Lu<sub>3</sub>Sc<sub>5</sub>Te (P-62m, no. 189) by PET-OMat-S (machine-learned potential) → volume 26 Å³/atom
Al2PAs (F-43m) by GFN1-xTB (tight binding) → volume 21 Å³/atom